DFT results

Si-N bond breaking by acid hydrolysis (H3O⁺ in water, Si3N4 cluster model Si(NH2)(OH)2-NH2) (3 extra explicit H2O, [etchant] = 1 M, associative pathway) was studied in DLPNO-CCSD(T)/CBS//B3LYP-D4 plus ωB97M-V/SMD solvation (remark: this method missed its lab check), where its Gibbs free energy of the reactant complex relative to the separated reactants at 25 °C equals -18.8 kJ/mol, its relative Gibbs energy of TS1 (Si-O formation, 25 °C, separated reactants taken as zero) equals 2.0 kJ/mol, its relative free energy ΔG of the adduct IM1 at 25 °C (separated reactants taken as zero) equals -19.9 kJ/mol, its relative Gibbs energy of the adduct INT2 (25 °C, separated reactants as zero) equals -0.2 kJ/mol, its free energy of adduct intermediate IM3 with respect to the isolated reactants at 25 °C equals -76.2 kJ/mol and its G_rel of the 4th TS (Si–N bond-breaking step, 25 °C, separated reactants as reference) equals -43.3 kJ/mol. the wet-chemical oxidation of SiGe by aqueous peracetic acid as modeled at the Si-H bond of the Si(GeH3)2F-H cluster (reactants plus 3 explicit H2O, etchant conc. 1 M, multistep oxidative route) was studied in LC-ωPBE-D3(BJ)/SMD//B3LYP-D4 (remark: this method missed its lab check), where its Gibbs free energy of the reactant complex relative to the separated reactants at 25 °C equals 23.5 kJ/mol, its first transition-state Gibbs energy referenced to infinitely separated reactants (silicon–oxygen bond formation and 2 hydrogen transfers, 25 °C) equals 44.3 kJ/mol, its ΔG_IM relative to the sum of the isolated reactants (adduct intermediate, T = 25 °C) equals 42.3 kJ/mol, its relative Gibbs energy of TS2 at 25 °C (forming H-O, breaking Si-H and O-O, transferring H, separated reactants = 0) equals 106.5 kJ/mol and its Gibbs energy ΔG of the post-reactive complex relative to the reactants at infinite separation (25 °C) equals -422.7 kJ/mol. the Ga-O bond-breaking reaction in aqueous etching of Ga silicate by the F⁻ ion (cluster model Ga(OH)2(H2O)-OSi(OH)3) (3 additional explicit waters, etchant concentration 1 mol/L, via initial coordination of the entering group to the metal) was studied in ωB97M-V/C-PCM//B3LYP-D4 (remark: this method missed its lab check; includes the metal's uptake of water; the metal may hold too few waters; forms with a further bridge, which can be much lower, were left out), where its Gibbs free energy of the reactant complex relative to the separated reactants at 25 °C equals -21.5 kJ/mol, its relative Gibbs energy of TS1 (Ga-F formation, 25 °C, separated reactants taken as zero) equals 3.7 kJ/mol, its G(first intermediate) − G(separated reactants) at 25 °C (intermediate with the bond intact and a new non-water group on the metal) equals -50.0 kJ/mol, its ΔG‡ of TS2 (2 H transfers) measured from the separated reactants at 25 °C equals 3.6 kJ/mol, its relative Gibbs energy ΔG of INT2 (bond uncleaved, incoming non-water group bound to the metal, 25 °C, separated reactants as zero) equals -27.3 kJ/mol and its Gibbs energy ΔG of the Ga–O bond-breaking transition state TS3 at 25 °C referenced to infinitely separated reactants equals -22.8 kJ/mol. Within PBE0-D3(BJ)/SMD//B3LYP-D4, aqueous Si-N scission with HF as the etching species (Si(CH3)(NH2)2-NHSiH3 cluster for SiCN) (3 extra explicit H2O, [etchant] = 1 M, associative pathway) (remark: this method missed its lab check) is found to have a Gibbs free energy of the reactant complex relative to the separated reactants at 25 °C of -6.1 kJ/mol, a relative Gibbs energy of TS1 (Si-O formation, 25 °C, separated reactants taken as zero) of 26.1 kJ/mol, a relative free energy ΔG of the adduct IM1 at 25 °C (separated reactants taken as zero) of -1.8 kJ/mol, a ΔG‡ of TS2 (2 H transfers) measured from the separated reactants at 25 °C of 10.3 kJ/mol, a relative Gibbs energy of the adduct INT2 (25 °C, separated reactants as zero) of -2.3 kJ/mol and a TS3 Gibbs energy vs. free reactants (2 H transfers, 25 °C) of -5.4 kJ/mol. the aqueous oxidation of the Si-H bond of Si(SiH3)(PH2)(OH)-H (a cluster model of silicon with phosphorus) by H2O2 (reactants plus 3 explicit H2O, etchant conc. 1 M, multistep oxidative route) was studied in r²SCAN-D4/SMD//B3LYP-D4 (remark: this method missed its lab check), where its Gibbs free energy of the reactant complex relative to the separated reactants at 25 °C equals 16.9 kJ/mol, its ΔG_IM relative to the sum of the isolated reactants (adduct intermediate, T = 25 °C) equals 61.2 kJ/mol, its relative Gibbs energy of TS2 at 25 °C (forming H-O, breaking Si-H and O-O, transferring H, separated reactants = 0) equals 65.3 kJ/mol and its Gibbs energy ΔG of the post-reactive complex relative to the reactants at infinite separation (25 °C) equals -428.0 kJ/mol. HF attack on cluster-modeled low-k organosilicate (SiF3-CH3) in water with Si-C bond rupture (3 extra explicit H2O, [etchant] = 1 M, associative pathway) was studied in DLPNO-CCSD(T)/CBS//B3LYP-D4 plus ωB97M-V/SMD solvation (remark: this method missed its lab check), where its Gibbs free energy of the reactant complex relative to the separated reactants at 25 °C equals 33.2 kJ/mol, its first transition-state Gibbs energy referenced to infinitely separated reactants (silicon–fluorine bond formation and 2 hydrogen transfers, 25 °C) equals 53.7 kJ/mol, its ΔG_IM relative to the sum of the isolated reactants (adduct intermediate, T = 25 °C) equals 33.2 kJ/mol, its Gibbs energy of the second transition state relative to the separated reactants (Si-O forms, Si-C breaks and 2 H transfers, 25 °C) equals 150.3 kJ/mol and its Gibbs energy ΔG of the post-reactive complex relative to the reactants at infinite separation (25 °C) equals -64.1 kJ/mol. Within DLPNO-CCSD(T)/CBS//B3LYP-D4 plus ωB97M-V/SMD solvation, the aqueous oxidation of the Si-Si bond of SiH2(OH)-SiH2SiH3 (a cluster model of silicon) by H2O2 (3 further explicit waters, etchant at 1 mol/L, multistep oxidation) (remark: this method missed its lab check) is found to have a Gibbs free energy of the reactant complex relative to the separated reactants at 25 °C of 26.2 kJ/mol, a ΔG‡(TS1) vs. separated reactants (Si–O formation + H transfer, 25 °C) of 86.5 kJ/mol, a ΔG_IM relative to the sum of the isolated reactants (adduct intermediate, T = 25 °C) of 85.4 kJ/mol, a ΔG(TS2) vs. separated reactants (Si–O formation, Si–Si and O–O scission, H transfer, 25 °C) of 107.4 kJ/mol and a Gibbs energy ΔG of the post-reactive complex relative to the reactants at infinite separation (25 °C) of -507.8 kJ/mol. the aqueous cleavage of the B-N bond of B(NH2)(OH)-NHB(NH2)2 (a cluster model of boron nitride) by F⁻ (3 extra explicit H2O, [etchant] = 1 M, associative pathway) was studied in LC-ωPBE-D3(BJ)/SMD//B3LYP-D4 (remark: this method missed its lab check), where its Gibbs free energy of the reactant complex relative to the separated reactants at 25 °C equals 37.9 kJ/mol, its relative Gibbs energy of TS1 (B-F formation, 25 °C, separated reactants taken as zero) equals 85.3 kJ/mol, its relative free energy ΔG of the adduct IM1 at 25 °C (separated reactants taken as zero) equals 74.6 kJ/mol, its Gibbs free energy change from the isolated reactants to the second transition state (hydrogen transfer) at 25 °C equals 91.3 kJ/mol, its relative Gibbs energy of the adduct INT2 (25 °C, separated reactants as zero) equals 88.3 kJ/mol and its Gibbs energy ΔG of the B–N bond-breaking transition state TS3 at 25 °C referenced to infinitely separated reactants equals 102.8 kJ/mol. the aqueous cleavage of the Si-Si bond of Si(SiH3)F2-SiH3 (a cluster model of silicon) by NH3 (3 further explicit waters, etchant at 1 mol/L, associative path) was studied in LC-ωPBE-D3(BJ)/SMD//B3LYP-D4 (remark: this method missed its lab check), where its Gibbs free energy of the reactant complex relative to the separated reactants at 25 °C equals 26.7 kJ/mol, its Gibbs energy of the first transition state relative to the separated reactants (Si-N forms and Si-O forms, 25 °C) equals 67.2 kJ/mol, its relative free energy ΔG of the adduct IM1 at 25 °C (separated reactants taken as zero) equals 37.1 kJ/mol, its ΔG_TS2 (Si-Si breaking, T = 25 °C, relative to the free reactants) equals 103.3 kJ/mol, its Gibbs free energy of the second intermediate (bond cleaved, new group on the central atom) relative to the separated reactants at 25 °C equals 96.4 kJ/mol and its Gibbs energy ΔG of the post-reactive complex relative to the reactants at infinite separation (25 °C) equals -97.4 kJ/mol. Within PBE0-D3(BJ)/SMD//B3LYP-D4, the aqueous reaction Si(OH)2NH(SiH2NH)3 (ring cluster model of silicon nitride) + OH⁻ with Si–N cleavage at Si(OH)2-NH (3 extra explicit H2O, [etchant] = 1 M, associative pathway) (remark: this method missed its lab check) is found to have a Gibbs free energy of the reactant complex relative to the separated reactants at 25 °C of -10.5 kJ/mol, a ΔG‡(TS1) vs. separated reactants (Si–O formation + H transfer, 25 °C) of 50.7 kJ/mol, a relative free energy ΔG of the adduct IM1 at 25 °C (separated reactants taken as zero) of 14.6 kJ/mol, a relative Gibbs energy of the adduct INT2 (25 °C, separated reactants as zero) of 62.2 kJ/mol and a Gibbs energy ΔG of the post-reactive complex relative to the reactants at infinite separation (25 °C) of -30.2 kJ/mol. Within r²SCAN-D4/SMD//B3LYP-D4, the aqueous cleavage of the Si-O bond of Si(OH)2-O in the ring Si(OH)2O(SiH2O)4 (a cluster model of SiO2) by HF (3 further explicit waters, etchant at 1 mol/L, associative path) (remark: this method missed its lab check) is found to have a Gibbs free energy of the reactant complex relative to the separated reactants at 25 °C of 9.2 kJ/mol, a ΔG‡(TS1) vs. separated reactants (Si–F formation + H transfer, 25 °C) of 42.4 kJ/mol, a ΔG_IM relative to the sum of the isolated reactants (adduct intermediate, T = 25 °C) of 28.7 kJ/mol, a ΔG(TS2, Si–O cleavage + H transfer) vs. separated reactants at 25 °C of 33.8 kJ/mol and a Gibbs energy ΔG of the post-reactive complex relative to the reactants at infinite separation (25 °C) of 4.8 kJ/mol. Within LC-ωPBE-D3(BJ)/SMD//B3LYP-D4, hydrolysis of the Nb–N bond by liquid water in the NbO(OH)2-NHNbO(OH)2 cluster model of an oxidized niobium nitride surface (hydrolytic cleavage in neat water with 3 additional explicit waters) (remark: this method missed its lab check; includes the metal's uptake of water; the metal may hold too few waters; forms with a further bridge, which can be much lower, were left out) is found to have a Gibbs free energy of the reactant complex relative to the separated reactants at 25 °C of -64.4 kJ/mol, a Gibbs energy of activation Δ‡G from separated reactants (niobium–nitrogen bond cleavage, T = 25 °C) of -31.4 kJ/mol and a Gibbs energy ΔG of the post-reactive complex relative to the reactants at infinite separation (25 °C) of -111.8 kJ/mol. Within PBE0-D3(BJ)/SMD//B3LYP-D4, the aqueous cleavage of the Si-N bond of Si(NH2)(OH)2-N(SiH3)2 (a cluster model of silicon nitride) by F⁻ (3 further explicit waters, etchant at 1 mol/L, associative path) (remark: this method missed its lab check) is found to have a Gibbs free energy of the reactant complex relative to the separated reactants at 25 °C of 12.2 kJ/mol, a relative Gibbs energy of TS1 (Si-F formation, 25 °C, separated reactants taken as zero) of 46.9 kJ/mol, a ΔG_IM relative to the sum of the isolated reactants (adduct intermediate, T = 25 °C) of 34.7 kJ/mol, a ΔG of TS2 vs. separated reactants (Si–N cleavage, 25 °C) of 78.4 kJ/mol and a Gibbs energy ΔG of the post-reactive complex relative to the reactants at infinite separation (25 °C) of -6.9 kJ/mol. the aqueous cleavage of the Al-N bond of Al(OH)2(H2O)-NHAl(OH)2(H2O) (a cluster model of AlN) by NH3 (3 further explicit waters, etchant at 1 mol/L, a path on which the metal first binds the new group) was studied in LC-ωPBE-D3(BJ)/SMD//B3LYP-D4 (remark: this method missed its lab check; includes the metal's uptake of water; the metal may hold too few waters; forms with a further bridge, which can be much lower, were left out), where its Gibbs free energy of the reactant complex relative to the separated reactants at 25 °C equals -20.8 kJ/mol, its relative Gibbs energy of TS1 (Al-N formation, 25 °C, separated reactants taken as zero) equals 22.0 kJ/mol, its Gibbs free energy of the intermediate (bond intact, new non-water ligand on the metal) relative to the separated reactants at 25 °C equals -4.6 kJ/mol, its ΔG of TS2 vs. separated reactants (Al–N cleavage, 25 °C) equals 49.4 kJ/mol and its Gibbs energy ΔG of the post-reactive complex relative to the reactants at infinite separation (25 °C) equals -31.7 kJ/mol. aqueous-phase OH⁻ attack cleaving the Si–O linkage of a SiF3-OB(OH)2 cluster representing borosilicate glass (3 extra explicit H2O, [etchant] = 1 M, associative pathway) was studied in ωB97M-V/C-PCM//B3LYP-D4 (remark: this method missed its lab check), where its Gibbs free energy of the reactant complex relative to the separated reactants at 25 °C equals -22.4 kJ/mol, its ΔG‡(TS1) vs. separated reactants (Si–O formation + H transfer, 25 °C) equals -9.2 kJ/mol, its relative free energy ΔG of the adduct IM1 at 25 °C (separated reactants taken as zero) equals -91.6 kJ/mol, its Gibbs free energy of TS2 (Si–O bond formation) relative to the separated reactants at 25 °C equals -58.5 kJ/mol, its relative Gibbs energy of the adduct INT2 (25 °C, separated reactants as zero) equals -69.1 kJ/mol and its TS3 free energy relative to infinitely separated reactants (Si–O scission with 3 H transfers, T = 25 °C) equals -24.5 kJ/mol. the aqueous oxidation of the Si-Si bond of Si(OH)3-SiH2BH3⁻ (a cluster model of boron-doped silicon) by H2O2 (3 further explicit waters, etchant at 1 mol/L, multistep oxidation) was studied in ωB97M-V/C-PCM//B3LYP-D4 (remark: this method missed its lab check), where its Gibbs free energy of the reactant complex relative to the separated reactants at 25 °C equals 15.7 kJ/mol, its first transition-state Gibbs energy referenced to infinitely separated reactants (silicon–oxygen bond formation and 2 hydrogen transfers, 25 °C) equals 100.1 kJ/mol, its ΔG_IM relative to the sum of the isolated reactants (adduct intermediate, T = 25 °C) equals 100.4 kJ/mol, its relative Gibbs energy of TS2 at 25 °C (forming Si–O, breaking Si–Si and O–O, 2 H transfers, separated reactants = 0) equals 130.4 kJ/mol and its Gibbs energy ΔG of the post-reactive complex relative to the reactants at infinite separation (25 °C) equals -540.2 kJ/mol. the aqueous cleavage of the Si-Ge bond of Si(GeH3)(OH)2-GeH3 (a cluster model of SiGe) by HF with HCl (3 further explicit waters, etchant at 1 mol/L, its parts already together, associative path) was studied in ωB97M-V/C-PCM//B3LYP-D4 (remark: this method missed its lab check), where its Gibbs free energy of the reactant complex relative to the separated reactants at 25 °C equals 19.3 kJ/mol, its ΔG‡(TS1) vs. separated reactants (Si–F formation + H transfer, 25 °C) equals 73.5 kJ/mol, its relative free energy ΔG of the adduct IM1 at 25 °C (separated reactants taken as zero) equals 66.2 kJ/mol, its ΔG of TS2 vs. separated reactants (Si–Ge cleavage, 25 °C) equals 82.1 kJ/mol, its Gibbs free energy of the second intermediate (bond cleaved, new group on the central atom) relative to the separated reactants at 25 °C equals 68.9 kJ/mol and its Gibbs energy ΔG of the post-reactive complex relative to the reactants at infinite separation (25 °C) equals -93.3 kJ/mol. Within ωB97M-V/SMD//B3LYP-D4, the aqueous cleavage of the Si-C bond of Si(OH)3-C≡CH (a cluster model of a low-k film, as made or after a plasma) by F⁻ (3 further explicit waters, etchant at 1 mol/L, associative path) (remark: this method missed its lab check) is found to have a Gibbs free energy of the reactant complex relative to the separated reactants at 25 °C of 9.1 kJ/mol, a relative Gibbs energy of TS1 (Si-F formation, 25 °C, separated reactants taken as zero) of 28.1 kJ/mol, a relative free energy ΔG of the adduct IM1 at 25 °C (separated reactants taken as zero) of 11.8 kJ/mol, a Gibbs energy of the second transition state relative to the separated reactants (Si-C breaks, 25 °C) of 47.2 kJ/mol, a Gibbs free energy of the second intermediate (bond cleaved, new group on the central atom) relative to the separated reactants at 25 °C of 22.7 kJ/mol and a TS3 Gibbs energy vs. free reactants (2 H transfers, 25 °C) of 33.5 kJ/mol. the attack of OH⁻, accompanied by N(CH3)4⁺, that cleaves the Si–O bond of Si(OH)3-OSi(OH)3 (a molecular model of SiO2) in water (3 additional explicit water molecules, 1 M preassociated etchant, associative pathway) was studied in PBE0-D3(BJ)/SMD//B3LYP-D4 (remark: this method missed its lab check), where its Gibbs free energy of the reactant complex relative to the separated reactants at 25 °C equals -41.2 kJ/mol, its first transition-state Gibbs energy referenced to infinitely separated reactants (silicon–oxygen bond formation and 2 hydrogen transfers, 25 °C) equals 16.9 kJ/mol, its ΔG_IM relative to the sum of the isolated reactants (adduct intermediate, T = 25 °C) equals -8.2 kJ/mol, its ΔG of TS2 vs. separated reactants (Si–O cleavage, 25 °C) equals 15.4 kJ/mol and its Gibbs energy ΔG of the post-reactive complex relative to the reactants at infinite separation (25 °C) equals -26.8 kJ/mol. the NH3-assisted Si(NH2)3-NH2 + H2O reaction (aqueous Si–N cleavage, silicon nitride cluster model) (3 extra explicit H2O, [etchant] = 1 M, associative pathway) was studied in PBE0-D3(BJ)/SMD//B3LYP-D4 (remark: this method missed its lab check), where its Gibbs free energy of the reactant complex relative to the separated reactants at 25 °C equals 9.1 kJ/mol, its relative free energy ΔG of the adduct IM1 at 25 °C (separated reactants taken as zero) equals 57.8 kJ/mol, its relative Gibbs energy of the adduct INT2 (25 °C, separated reactants as zero) equals 0.8 kJ/mol, its free energy of adduct intermediate IM3 with respect to the isolated reactants at 25 °C equals -2.0 kJ/mol, its Gibbs energy ΔG of the Si–N bond-breaking transition state TS3 at 25 °C referenced to infinitely separated reactants equals -0.3 kJ/mol and its Gibbs energy ΔG of the post-reactive complex relative to the reactants at infinite separation (25 °C) equals -47.4 kJ/mol. the aqueous cleavage of the Si-O bond of Si(NH2)2(OH)-OSiH3 (a cluster model of silicon oxynitride) by OH⁻ (3 further explicit waters, etchant at 1 mol/L, associative path) was studied in PBE0-D3(BJ)/SMD//B3LYP-D4 (remark: this method missed its lab check), where its Gibbs free energy of the reactant complex relative to the separated reactants at 25 °C equals -10.1 kJ/mol, its ΔG‡(TS1) vs. separated reactants (Si–O formation + H transfer, 25 °C) equals 51.4 kJ/mol, its ΔG_IM relative to the sum of the isolated reactants (adduct intermediate, T = 25 °C) equals 17.8 kJ/mol, its ΔG of TS2 vs. separated reactants (Si–O cleavage, 25 °C) equals 38.5 kJ/mol and its Gibbs energy ΔG of the post-reactive complex relative to the reactants at infinite separation (25 °C) equals 3.7 kJ/mol. Within PBE0-D3(BJ)/SMD//B3LYP-D4, the aqueous oxidation of the Si-Si bond of SiH2(OH)-SiF3 (a cluster model of silicon) by H2O2 (3 further explicit waters, etchant at 1 mol/L, multistep oxidation) (remark: this method missed its lab check) is found to have a Gibbs free energy of the reactant complex relative to the separated reactants at 25 °C of 22.5 kJ/mol, a ΔG‡(TS1) vs. separated reactants (Si–O formation + H transfer, 25 °C) of 19.4 kJ/mol, a ΔG(INT) vs. separated reactants (bond intact, 25 °C) of 20.9 kJ/mol, a ΔG(TS2) vs. separated reactants (Si–O formation, Si–Si and O–O scission, H transfer, 25 °C) of 36.3 kJ/mol and a Gibbs energy ΔG of the post-reactive complex relative to the reactants at infinite separation (25 °C) of -538.4 kJ/mol. Within PBE0-D3(BJ)/SMD//B3LYP-D4, the cleavage of the Si–N bond in the silicon nitride model cluster SiF3-N(SiH3)2 by aqueous OH⁻ in the presence of N(CH3)4⁺ (3 additional explicit water molecules, 1 M preassociated etchant, associative pathway) (remark: this method missed its lab check) is found to have a Gibbs free energy of the reactant complex relative to the separated reactants at 25 °C of 23.2 kJ/mol, a ΔG_IM relative to the sum of the isolated reactants (adduct intermediate, T = 25 °C) of -77.7 kJ/mol, a ΔG_TS2 (Si-N breaking + 2 H transfers, T = 25 °C, relative to the free reactants) of -0.8 kJ/mol and a Gibbs energy ΔG of the post-reactive complex relative to the reactants at infinite separation (25 °C) of -98.0 kJ/mol. Si–O bond cleavage in Si(OSiH3)2(OH)-OSiH3 (a cluster model of SiO2) by F⁻ in aqueous solution (3 extra explicit H2O, [etchant] = 1 M, associative pathway) was studied in DLPNO-CCSD(T)/CBS//B3LYP-D4 plus ωB97M-V/SMD solvation (remark: this method missed its lab check), where its Gibbs free energy of the reactant complex relative to the separated reactants at 25 °C equals 26.8 kJ/mol, its relative Gibbs energy of TS1 (Si-F formation, 25 °C, separated reactants taken as zero) equals 41.1 kJ/mol, its ΔG_IM relative to the sum of the isolated reactants (adduct intermediate, T = 25 °C) equals 28.5 kJ/mol, its ΔG of TS2 vs. separated reactants (Si–O cleavage, 25 °C) equals 82.0 kJ/mol and its Gibbs energy ΔG of the post-reactive complex relative to the reactants at infinite separation (25 °C) equals 33.3 kJ/mol.